DFT results

Within DFT-PBEsol, Sb substituting for S in a sheet of Pt3SSe5 (1 in 4) is found to have a substitution energy of 1.09 eV.
Al substituting for Si (site 4 of 4) in W3MoSi8 (P2/m) (1 in 16) was studied in r2SCAN+rVV10 (remark: doubtful: it includes the strain energy of another functional's geometry), where its substitution energy equals 0.14 eV.
Within SevenNet-0 (machine-learned potential), the point defect Sr_Ba in cubic BaO₃Sn (1 in every 8 substituted) is found to have a substitution energy of 0.07 eV.
Within DFT-PBE, the point defect Ti_Zr (site 2 of 2) in H₄HfZr (Imma) (1 in every 4 substituted) (remark: doubtful: it includes the strain energy of another functional's geometry) is found to have a substitution energy of 0.38 eV.
The point defect P_S in NbS₂Sn (P6₃/mmc) (1 in every 16 substituted) was studied in DFT-PBE (remark: doubtful: it includes the strain energy of another functional's geometry), where its substitution energy equals 1.30 eV.
Ta substituting for Sn in SnGe (R-3m) (1 in 14) was studied in DFT-PBEsol, where its substitution energy equals 3.19 eV.
The point defect In_Mo (site 2 of 3) in Mo₃Te₈Zr (Pm) (1 in every 6 substituted) was studied in DFT (r2SCAN) (remark: doubtful: it includes the strain energy of another functional's geometry), where its substitution energy equals 1.26 eV.
Within DFT (LDA), the point defect Ga_Sn in S₄SnTi (P3m1) (1 in every 4 substituted) (remark: doubtful: it includes the strain energy of another functional's geometry) is found to have a substitution energy of 0.06 eV.